Calculated properties

EAM (force field) predicts that NiAgCuAl in No. 47 (+3% biaxial strain in the (001) plane) (remark: doubtful: it relaxed to a cell whose proportions differ from the given one's by over 8%) has a volume of 14.8 Å³/atom. PET-MAD-S 1.6 (machine-learned potential) predicts that Y3GaO6 in No. 36 (+1% biaxial strain in the (001) plane) has a volume of 13.5 Å³/atom. GGA-PBEsol gives VPd7 in I4/mmm (+1% biaxial strain in the (110) plane) a volume of 14.4 Å³/atom. MACE-MPA-0+D3(BJ) (machine-learned potential) gives TiPd2O6 in No. 162 a volume of 10.6 Å³/atom. rev-vdW-DF2 predicts that HfSe2 in R-3m has a volume of 25.6 Å³/atom. SevenNet-0 (machine-learned potential) predicts that ordered Ga0.25Al0.75N in No. 215 has a volume of 10.9 Å³/atom. BEEF-vdW gives Pb2CdSnTe4 in No. 166 a volume of 34.1 Å³/atom. r²SCAN predicts that La6As2SbBi3 in No. 12 (-2% biaxial strain in the (010) plane) has a volume of 33.2 Å³/atom.